* SiC adsorbed on the Si-terminated Mo3Si(110) surface: rev-vdW-DF2 nearest surface Si distance from adsorbate C 1.79 Å, nearest surface Mo distance from adsorbate C 2.11 Å, nearest-neighbour distance from adsorbate Si to surface Si 2.45 Å, nearest surface Mo distance from adsorbate Si 2.81 Å, carbon–silicon bond length in the adsorbate 1.83 Å
* CH3NCH2 adsorbate on the Si termination of hexagonal MoSi2(10-11): rev-vdW-DF2 nearest surface Si distance from adsorbate C 1.97 Å, nearest surface Si distance from adsorbate N 1.84 Å, nearest surface Mo distance from adsorbate N 2.51 Å, maximum C-H bond length within the adsorbate 1.11 Å, maximum C-N bond length within the adsorbate 1.51 Å
* HCN* on Si-terminated TiSi2(021) (C49 phase, cell with a < c < b): rev-vdW-DF2 nearest surface Si distance from adsorbate C 1.91 Å, nearest surface Ti distance from adsorbate C 2.21 Å, nearest surface Si distance from adsorbate N 1.81 Å, nearest surface Ti distance from adsorbate N 2.16 Å, carbon–hydrogen bond length in the adsorbate 1.10 Å, carbon–nitrogen bond length in the adsorbate 1.39 Å
* CHCHCHCHCH on Ni/Si-terminated NiSi(111): rev-vdW-DF2 nearest surface Si distance from adsorbate C 1.84 Å, nearest surface Ni distance from adsorbate C 2.10 Å, longest C-C bond length in the adsorbate 1.55 Å
* CH2 adsorbed on Si-terminated CoSi2(111): rev-vdW-DF2 nearest surface Si distance from adsorbate C 1.83 Å, nearest surface Co distance from adsorbate C 2.09 Å, carbon–hydrogen bond length in the adsorbate 1.10 Å
* adsorbed CH3CH2CH on the Si-terminated (011) facet of PtSi (axes chosen so that b < a < c): rev-vdW-DF2 nearest surface Si distance from adsorbate C 1.82 Å, nearest surface Pt distance from adsorbate C 2.44 Å, maximum C-H bond length within the adsorbate 1.11 Å, longest C-C bond length in the adsorbate 1.53 Å
* CH3CHCH3 on Co/Si-terminated CoSi(100): rev-vdW-DF2 nearest surface Si distance from adsorbate C 1.96 Å, nearest surface Co distance from adsorbate H 1.83 Å, C–C bond length in the adsorbate 1.53 Å, carbon–hydrogen bond length in the adsorbate 1.16 Å
* ring fragment cyclo[CCHCHCHCH] adsorbed on the Si-terminated TaSi2(10-12) facet: rev-vdW-DF2 nearest surface Si distance from adsorbate C 1.87 Å, nearest surface Ta distance from adsorbate C 2.58 Å, longest C-C bond length in the adsorbate 1.51 Å, carbon–hydrogen bond length in the adsorbate 1.09 Å
* CH3CH2C adsorbed on the Si-terminated NiSi2(111) surface: rev-vdW-DF2 nearest surface Si distance from adsorbate C 1.91 Å, nearest surface Ni distance from adsorbate C 2.11 Å, longest C-C bond length in the adsorbate 1.53 Å, maximum C-H bond length within the adsorbate 1.11 Å
* CH3CH2CHC adsorbed on Si-terminated ZrSi2(021) (axes c < a < b): rev-vdW-DF2 nearest surface Si distance from adsorbate C 1.85 Å, nearest surface Zr distance from adsorbate C 2.33 Å, longest C-C bond length in the adsorbate 1.53 Å
* atomic C adsorbed on Si-terminated MnP-type RhSi(011) (axes b < a < c): rev-vdW-DF2 nearest surface Si distance from adsorbate C 1.84 Å, nearest surface Rh distance from adsorbate C 2.17 Å